Computed values

tetragonal Zn₅S₄Se (100) (I4̄m2, tetragonal) (5.7 Å thick) was studied in PBEsol, where its calculated VBM–CBM gap equals 2.09 eV.
Within HSE06, S substituting for Sb (site 2 of 2) in In2PSb (P1) (1 in 9) (remark: doubtful) is found to have an energy of substitution of 0.13 eV.
hexagonal FeSc₆Se₂ (101̄0) (P6̄2m, hexagonal) (6.3 Å thick) was studied in vdW-DF3-opt2 (remark: doubtful: it includes the strain energy of another functional's geometry), where its specific surface energy equals 0.94 J/m^2.
Phosphorus at the silicon position (P_Si) (site 5 of 7) in monoclinic Si₇C (Pm, monoclinic) (P doping level: 7.14%) was studied in r2SCAN, where its lattice constant a equals 5.962 angstrom, its lattice constant b equals 3.640 angstrom, its lattice constant c equals 6.299 angstrom, its mean distance between the dopant and its 4 nearest neighbours equals 2.290 angstrom and its per-atom volume change ΔV/V0 equals -1.390 %.
Within r2SCAN+SOC, tetragonal TlLi₂AsS₄ (100) (I4̄2m, tetragonal) (13.2 Å thick) is found to have a calculated VBM–CBM gap of 1.90 eV.
Within r2SCAN+D3(BJ), the neutral strontium vacancy (V_Sr) (next to 3 Ca and 9 Sr) in rhombohedral Ca₅Sr₃ (R3̄m, rhombohedral) (Ca-rich environment, 32 atoms per supercell) is found to have a formation enthalpy of 1.21 eV.
tetragonal In₂IrO₆ (001) (P4₂/mnm, tetragonal) (4.9 Å thick) was studied in LDA (remark: doubtful), where its WF equals 4.85 eV.
tetragonal Zn₃Cu₂Nb (110) (P4/mmm, tetragonal) (6.0 Å thick) was studied in GAM, where its WF equals 4.26 eV.
YFeB (P4/nmm) was studied in HSE06 (remark: doubtful: it includes the strain energy of another functional's geometry), where its E_form equals -0.08 eV atom⁻¹.
Within r2SCAN+rVV10, manganese at the scandium position (Mn_Sc) (14-fold site) in orthorhombic Sc₃Mg₅ (Cmmm, orthorhombic) (1 of 12 replaced) (remark: doubtful: it includes the strain energy of another functional's geometry) is found to have an energy of substitution of 0.57 eV.
monoclinic CuScSeS (Cm, monoclinic) was studied in r2SCAN+D3(BJ)-ATM, where its orientationally averaged electronic relative permittivity εr,∞ equals 10.00 and its isotropically averaged refractive index n(λ → ∞) equals 3.163.
Within GAM, cubic BiPtSb (001) (P2₁3, cubic) (13.2 Å thick) is found to have a WF of 4.19 eV.
Within PBEsol+D3(BJ), silver at the silicon position (Ag_Si) (site 1 of 2) in 4H-SiC (Ag doping level: 6.25%) (remark: doubtful) is found to have a total spin magnetic moment of the cell of 1.002 μB.
Within HISS, B2 AlIr (Pm3̄m, cubic) is found to have an electronic DOS in a window of about ±0.4 eV centered on the Fermi energy of 0.148 states/eV per atom.
Nitrogen at the carbon position (N_C) in orthorhombic Ge₂Si₅C (Amm2, orthorhombic) (1 of 4 replaced) was studied in PBEsol, where its lattice constant a equals 3.736 angstrom, its lattice constant b equals 7.396 angstrom, its lattice constant c equals 10.51 angstrom, its mean distance between the dopant and its 4 nearest neighbours equals 2.220 angstrom and its per-atom volume change ΔV/V0 equals 0.670 %.
Within HSE06, lanthanum at the strontium position (La_Sr) (6-fold site) in monoclinic Ga₂Sr₃As₄ (C2/c, monoclinic) (1 of 12 replaced) (remark: doubtful: it includes the strain energy of another functional's geometry) is found to have an energy of substitution of 0.32 eV.